GeSnS2Te2 (space group P3m1), on the lattice of TiSnS2Te2 by DFT (r2SCAN) => mean density of states in a window of roughly ±0.2 eV centred on E_F 0.350 states/eV per atom
ZrMoS3Te (space group P3m1) by DFT (LDA) => mean density of states in a window of roughly ±0.2 eV centred on E_F 0.734 states/eV per atom, max. atomic spin moment m_s 0.001 Bohr magnetons